Simulation summary

formula; symmetry; case; theory; remark; substitution energy [eV]
ordered SrMg0.8Zn0.2; P4/mmm, no. 123; Hg_Zn, 1 of 4 replaced; r2SCAN+SOC; doubtful: it includes the strain energy of another functional's geometry; -1.02
MgLaRu2Ge2; P4mm, no. 99; Cu_Ru, 1 of 8 replaced; HSE06 hybrid DFT; doubtful: it includes the strain energy of another functional's geometry; 1.71
TiNi4Cu3; Fmmm, no. 69; Ta_Ti, 1 of 4 replaced; r2SCAN+SOC; -; 0.45
CuAu-ordered CuInS2; P-4m2; Hf substituting for In, 1 in 8; DFT (PBEsol); -; -0.97